Simulation summary

| Compound | Space group | System | Functional | Remark | Result | observed |
|---|---|---|---|---|---|---|
| MnSc2O4 | Fd-3m | - | r2SCAN+U, at 300 K with vibrations | - | vibrationally corrected r²SCAN+U equilibrium volume at room temperature 12.47 Å³ per atom | - |
| Tm5S7 | C2/m, no. 12 | - | r2SCAN+rVV10 | - | reflectance difference between polarizations at 633 nm 7 points; imaginary part of the interband dielectric function averaged over 800–2500 nm 3.3; mean absorption cross section per unit volume of a small sphere in water at wavelengths from 700 to 1350 nm 11.2 μm² per μm³; mean absorption cross section per unit volume of a small sphere in water at wavelengths from 400 to 700 nm 3.0 μm² per μm³ | - |
| PbNi(BO3)2 | R-3, no. 148 | - | r2SCAN+U with the gap of HSE06, with independent particles | - | extinction coefficient k of the film at 248 nm 0.58; film RI at 248 nm 2.10 | - |
| Fe3AlC | R-3m, no. 166 | - | r2SCAN+DMFT at 600 K with a fixed double counting, paramagnetic, with an assumed rate for phonons | with mostly assumed scattering | ρ_DMFT(600 K) 97 uOhm cm | - |
| chalcopyrite copper gallium diselenide | - | - | r2SCAN | - | lattice thermal conductivity along the a axis at room temperature from the Boltzmann transport equation with r2SCAN 8.09 W/(m K); b-axis lattice thermal conductivity at room temperature from the Boltzmann transport equation with r2SCAN 8.09 W/(m K); c-axis phonon thermal conductivity κph at room temperature (Boltzmann transport equation, r²SCAN meta-GGA) 8.73 W/(m K); mean free path above which phonons carry half of the heat at room temperature (Boltzmann transport, r²SCAN) 296.5 nm; κL (avg., isotopically pure, 300 K, r2SCAN-BTE) 8.37 W/(m K); relative weight of four-phonon processes in the scattering of heat-conducting phonons at room temperature (r2SCAN Boltzmann transport) 15.4 % | - |
| FeZn | P4/mmm, no. 123 | - | PBEsol | - | mean current spin polarization ⟨P⟩ (e-ph scattering only) 66 %; largest phonon-limited transport spin polarisation along any direction 84 %; absolute value of the average spin polarisation of the phonon-limited current 66 %; ρel-ph (T = 300 K, lowest-resistivity direction) 3.61 uOhm cm | - |
| TaGe | P213 | - | PBEsol with the coupling to phonons | - | γ 2.00 mJ/(mol K²) | - |
| K2Al2Te3S | C2 | - | HSE06 | - | computed smallest direct band-gap energy Eg,dir 3.38 eV | - |
| rock salt lead selenide | Fm-3m, no. 225 | - | r2SCAN+rVV10 | - | percentage of the positive CTE contribution offset by negative-Grüneisen modes at room temperature (r2SCAN) 0.00 %; product of the modulus of elasticity E and the squared mean coefficient of linear thermal expansion at room temperature from r2SCAN with van der Waals corrections 32.0 J/(m³ K²) | - |
| CdAlSbS | R3m, no. 160 | - | HSE06 | - | computed band gap Eg 1.05 eV | - |
| Sr-gehlenite (Sr2Al2SiO7) | Cmm2, no. 35 | - | DD-RSH-CAM with spin-orbit coupling | - | computed band gap Eg 8.05 eV | Sr2Al2SiO7 (tetragonal, P-421m): optical gap = 5.72 eV (powder, host absorption edge, undoped, diffuse reflectance) |
| Cu2HgSiSeS3 | Cm, no. 8 | temperature: 300 | HSE06 | - | largest eigenvalue of the κl tensor at room temperature (HSE06 + BTE) 2.01 W/(m K); isotopically pure mean κL at room temperature (HSE06, BTE) 1.68 W/(m K); fractional four-phonon scattering rate Γ4/Γ_tot of heat-carrying phonons at room temperature from the HSE06 Boltzmann transport equation (BTE) 23.5 %; phonon mean free path at 50% cumulative lattice thermal conductivity at room temperature (BTE, HSE06) 81.9 nm; BTE-calculated a-axis lattice thermal conductivity κL at room temperature at the HSE06 level 2.01 W/(m K); phononic thermal conductivity κph parallel to the crystallographic b axis at room temperature from the BTE at the HSE06 level 1.94 W/(m K) | - |
| HfTiInN | P-3m1, no. 164 | - | Boltzmann equation in r2SCAN | - | Wigner coherence term as a fraction of the total lattice thermal conductivity at room temperature (r2SCAN, Boltzmann transport) 0.45 %; mean phonon Γ/ω (r2SCAN, 300 K) 0.9 % | - |
| SrLaGa3 | Cmcm | - | r2SCAN | - | B0 48 GPa | - |
| Sc4Co3Al16 | P4/mmm, no. 123 | - | r2SCAN | - | formation energy from the elements -0.46 eV atom⁻¹ | - |
| Y2Sc2Ge2O | I4/mmm, no. 139 | - | r2SCAN | - | max. atomic moment 0.18 Bohr magnetons; μ_0M_s 0.14 T; abs(P(EF)) 36 %; ferromagnetic stabilization energy relative to the lowest competing magnetic order 11 meV per magnetic atom | - |
| Sr3Sc2Ge3O12 | Ia-3d | - | HSE06 | - | computed smallest direct band-gap energy Eg,dir 5.26 eV; computed band gap with SOC 5.25 eV; calculated density 4.82 g/cm3; E_compound − E_competing phases -35 meV atom⁻¹ | - |
| ScRu2Al | P4/mmm, no. 123 | (221) facet | r2SCAN | - | specific surface energy 2.19 J m⁻² | - |
| Ca3YIn4 | Im-3m, no. 229 | - | r2SCAN | - | 300 K resistivity of 8-nm-wide square nanowires calculated with the r²SCAN functional 27.4 uOhm cm | - |
| AgPtPS2 | Cmc21 | - | rev-vdW-DF2 | - | magnetic moment per atom 0.00 Bohr magnetons per atom | - |
| Hf3ZrO8 | P1 | - | r2SCAN | - | lattice thermal conductivity along the a axis at room temperature from the Boltzmann transport equation with r2SCAN 8.71 W/(m K); b-axis lattice thermal conductivity at room temperature from the Boltzmann transport equation with r2SCAN 10.12 W/(m K); c-axis phonon thermal conductivity κph at room temperature (Boltzmann transport equation, r²SCAN meta-GGA) 9.27 W/(m K); mean free path above which phonons carry half of the heat at room temperature (Boltzmann transport, r²SCAN) 52.5 nm; κL (avg., isotopically pure, 300 K, r2SCAN-BTE) 9.40 W/(m K); relative weight of four-phonon processes in the scattering of heat-conducting phonons at room temperature (r2SCAN Boltzmann transport) 3.0 % | - |
| SrPd3O6 | Cmmm, no. 65 | temperature: 300, mass of: Sr, mass: 300.0 | Boltzmann equation in r2SCAN, with Sr's mass set to 300 | without scattering by electrons | orientation-averaged phonon thermal conductivity at room temperature from the Boltzmann transport equation using r²SCAN and a modified mass for one element 29.57 W/(m K); lattice thermal conductivity along the most conductive direction at room temperature (BTE, r2SCAN, atomic mass of one element changed) 36.91 W/(m K); lattice thermal conductivity along the least conductive direction at room temperature (BTE, r2SCAN, one element's atomic mass modified) 25.13 W/(m K); κ_lat anisotropy ratio (max/min) at room temperature from the r2SCAN phonon BTE with mass substitution on a single element 1.47; orientationally averaged lattice thermal conductivity κl at room temperature with monoisotopic elements and mass substitution on one species (Peierls–Boltzmann equation, r2SCAN) 31.24 W/(m K); lattice thermal conductivity along the a axis at room temperature from the Boltzmann transport equation in r2SCAN with the atomic mass of one element changed 26.68 W/(m K) | - |
| Fe2NiB | Pnma | (001) surface | r2SCAN | - | specific surface energy 2.45 J m⁻² | - |
| YV3O9 | P2_1/m, no. 11 | - | HSE06 | - | V/N 12.4 Å³ per atom | - |